At the BEEF-vdW level, Hf2Mo2CN2 (Imm2) (on the lattice of Hf2Nb2CN2) shows a calculated bandgap of 0.00 eV.
According to AM05, Ag2CdSiSe2S2 (Pc, #7) (remark: doubtful: it includes the strain energy of another functional's geometry) has a formation energy from the elements of -0.37 eV atom⁻¹.
According to GGA-PBEsol, NaCuC2 (sodium copper carbide) (P4/mmm, #123) (biaxially strained by +1% in the (110) plane) (remark: doubtful) has a mean electronic dielectric constant ε∞ of 4.771 and a directionally averaged long-wavelength refractive index of 2.184.
At the r²SCAN level, BaCa2Sb2 (barium calcium antimonide) (P-3m1, #164) shows an electron band mass of 0.54 m_e.